Calculated properties

Within PBEsol+DMFT, W3FeS4 (P-1) is found to have a calculated band gap of 0.00 eV.
Within B3LYP, H3 Se2 (P1) (pressurized to 4 GPa) is found to have a calculated band gap of 3.15 eV.
Within r2SCAN, SrAg2GeSi (I4mm) is found to have a calculated band gap of 0.00 eV.
Within HSE06, ordered Cs$_{0.5}$Na$_{0.5}$BiTi$_{2}$O$_{6}$ (Amm2) (-0.5% biaxial strain parallel to (001)) is found to have a calculated band gap of 4.19 eV.